DFT results

* rock salt TiN, under biaxial strain of -1.5% in the (001) plane: MEAM (force field) (remark: without LO-TO splitting) highest optical phonon frequency at Γ 501 cm⁻¹
* 2H-NbS2 (space group No. 194): rVV10 electronic density of states near the Fermi level (within about 0.2 eV) 0.961 states/eV per atom, GH 20.47 GPa, VRH Young's modulus 54.22 GPa, C11 163.6 GPa, C12 63.42 GPa, C13 12.81 GPa